tetragonal MgIr₅Al₄ (space group P4/mmm); r²SCAN; average QTAIM atomic volume of Mg: 4.7 Å3; average QTAIM atomic volume of Ir: 23.0 Å3; average QTAIM atomic volume of Al: 4.1 Å3
orthorhombic Ba₃MgZn (space group Cmcm); r²SCAN; average QTAIM atomic volume of Ba: 41.0 Å3; average QTAIM atomic volume of Mg: 47.5 Å3; average QTAIM atomic volume of Zn: 46.9 Å3